According to SOGGA, the (100) facet of MgGaNO (Pca21) (14.0 Å film) has a computed band gap of 1.62 eV.